orthorhombic CaCrO3 (Pnma); r2SCAN+U+rVV10; modulus of elasticity in shear: 110 GPa; Young's modulus of elasticity: 278 GPa
monoclinic Ti3GeO8 (P2/m); r2SCAN meta-GGA; self-trapping energy EST for electrons: 0.07 eV; electron polaron level below the CBM: 0.68 eV; depth of the self-trapped electron level on Ti: 0.68 eV